Na₃ClI₂ (112̄0) [P3̄m1] (6.6 Å film) was studied in HSE06 hybrid DFT, where its electron affinity χ equals 2.18 eV.

The (010) surface of In6P3Sb2As [Cm] (13.0 Å film) was studied in PW91, where its electron affinity χ equals 4.00 eV.

A sheet of TiSn2S6 [C2/m] (2 layers) was studied in DFT-LDA, where its electron affinity χ equals 6.18 eV.

Within r2SCAN meta-GGA, a 2D form of ordered Sb₂S₁.₅Te₁.₅ (remark: doubtful) is found to have an electron affinity χ of 4.14 eV.

Within DFT-LDA, a 2D form of rhombohedral Bi₂Se₃ [R3̄m] (2 layers) is found to have an electron affinity χ of 5.48 eV.

A 2D form of NiGa₂S₄ [P3̄m1] (2 layers) was studied in r2SCAN meta-GGA (remark: not the ground state), where its electron affinity χ equals 3.73 eV.

The (010) surface of HfTiO4 [P21212] (5.1 Å film) was studied in GGA-PBE, where its electron affinity χ equals 3.70 eV.

ordered Ga₀.₇₅Al₀.₂₅As (112̄0) [P3m1] (6.0 Å film) was studied in r2SCAN meta-GGA, where its electron affinity χ equals 4.44 eV.

Within GGA-PBEsol, SrCaSi (010) [Pnma] (7.3 Å film) is found to have an electron affinity χ of 2.92 eV.

zinc blende Si₀.₅Ge₀.₅ (110) [F4̄3m] (9.9 Å film, hydrogen-capped) was studied in r2SCAN meta-GGA, where its electron affinity χ equals 3.32 eV.

A sheet of WSSe (under -1% of biaxial strain in its plane) was studied in r2SCAN+rVV10 (remark: doubtful), where its electron affinity χ equals 3.35 eV.

A (0001)-oriented film of MgTiO₃ (about 9 Å thick, with Sr for the outermost Mg) was studied in GGA-PBEsol, where its electron affinity χ equals 0.67 eV.